reduced-density amorphous InGaZnO$_4$ (ρ = 5.53 g cm⁻³), O atom (bonded to 2 Ga and 1 Zn; 2.49 Å from the defect) at interstitial H (charge -1; as H on metal; nearest metals Ga at 1.5 Å, Ga at 2.5 Å, Zn at 2.8 Å, Ga at 3.3 Å and Ga at 3.4 Å) by r²SCAN (remark: not checked against measurements; a learned potential made the glass; usually not the lowest form at this charge; includes a lasting rearrangement of the glass; without the cell's charged background, about 0.2 eV higher per unit of positive charge; with the core hole its sign may differ) => ΔE$_B$(O 1s, initial state) with respect to the pristine-film O average -0.09 eV, initial-state contribution to the O 1s binding energy shift, referenced to the same atom with no defect present -0.02 eV